With SevenNet-0+D3(BJ) (machine-learned potential), we obtain for a neutral In vacancy in zinc-blende InAs [F-43m] (32-atom cell, In-rich) an energy of formation of 1.6 eV.
With PET-OMat-S (machine-learned potential), we obtain for a neutral missing Au atom (v_Au) in Pt7Au [Fm-3m] (32-site supercell, μ_Au at the Au-rich limit) an energy of formation of 0.3 eV.
With GFN1-xTB (tight binding), we obtain for a neutral native Pt interstitial (Pt_i) in Pt (platinum) (relative to the pure elements, supercell of 27 atoms) an energy of formation of 3.5 eV.
With MACE-MPA-0+D3(BJ) (machine-learned potential), we obtain for neutral Te on the Sb site (Te_Sb) (site 2 of 3) in BiSb3Te6 [Cm] (relative to the pure elements, supercell of 30 atoms) an energy of formation of 0.6 eV.